Computed values

* gas-phase reaction BH3(NMe3) → BH3 + NMe3: r2SCAN-D4//PBE0-D3(BJ) (remark: this method missed its lab check) enthalpy of bond dissociation at 298 K 159.2 kJ/mol
* freestanding (001)-oriented rutile TiO2 (P42/mnm) film 16 cation layers thick, bare: r2SCAN+rVV10 (remark: not checked against measurements) separation of cation layers 7 and 8 (layer 1 outermost, mean of the two faces) 1.260 Å, separation of cation layers 8 and 9 (layer 1 outermost, mean of the two faces) 1.694 Å
* protolytic elimination of HBr from BBr3 + HCOOH to form BBr2OCHO in the gas phase: PBE0-D3(BJ)//ωB97X-D3(BJ) H(products) − H(reactants) at 298 K -18.9 kJ/mol
* gas-phase electron-impact dissociative ionization e + HNiPr2 → (CH3)2CHNHC(CH3)2⁺ + H + 2e, parent molecule: diisopropylamine: PBE0-D3(BJ)//ωB97X-D3(BJ) 0 K thermochemical threshold energy 8.46 eV